First-principles data

Q: What does vdW-DF2 give for O2 on an initially clean (110) surface of NiAl (coverage 1.08 per nm², reacted: split into 2 × O (on Al and Ni), 1 O-O bond opened)?
A: The min. d(O–Al), adsorbate O to surface Al is 1.81 Å.

Task: estimate the rev-vdW-DF2 result for CO2/θ-CuAl2(001) (Al-terminated).
Answer: minimum bond length from adsorbed-species oxygen to surface aluminum 1.84 Å, minimum bond length from adsorbed-species carbon to surface aluminum 2.05 Å and max. O-C bond length (adsorbate) 1.31 Å

Task: estimate the rev-vdW-DF2 result for OSiO adsorbed on the Al/Ir termination of IrAl(110).
Answer: minimum bond length from adsorbed-species oxygen to surface aluminum 1.83 Å, minimum bond length from adsorbed-species silicon to surface iridium 2.38 Å, minimum bond length from adsorbed-species silicon to surface aluminum 2.59 Å and d(O–Si) in the adsorbate 1.62 Å

Task: estimate the rev-vdW-DF2 result for CH3O adsorbed on the Al/Sc termination of Al3Sc(111).
Answer: minimum bond length from adsorbed-species oxygen to surface aluminum 2.00 Å, minimum bond length from adsorbed-species oxygen to surface scandium 2.20 Å, d(C–H) in the adsorbate 1.10 Å and d(C–O) in the adsorbate 1.45 Å